Computed values

With hybrid DFT (HSE06), we obtain for Sn$_5$As$_2$Te$_8$ in P$\bar{3}$m1, trigonal a calculated energy gap of 0.00 eV.